Simulation summary

r2SCAN with HSE06 band edges predicts that the a-ZrO2–BaTi interface (remark: a learned potential made the glass; doubtful) has a Schottky barrier Φ_p of 4.355 eV.